Simulation summary

With r2SCAN meta-GGA, we obtain for interstitial H near the interface of Al2O3 on Ge(001) (3.9 Å into the Ge from interface 1, the upper (001) face of Ge against Al2O3, bonded to 2 Ge at charge +1, bonded to 1 Ge at charge -1) (remark: one site in one model; shallow levels aren't counted) a thermodynamically stable charge state with the Fermi level at the Ge valence band maximum of 1 e and an equilibrium charge state at E$_F$ = E$_C$ in Ge of -1 e. With HISS, we obtain for a near-interface Ge vacancy in GeO$_2$/Ge(001) (site with 4 bonded Ge neighbours, 8.4 Å into Ge from interface 2) (remark: one site in one model; shallow levels aren't counted) a thermodynamically stable charge state with the Fermi level at the Ge valence band maximum of 0.00 e and an equilibrium charge state at E$_F$ = E$_C$ in Ge of -3 e.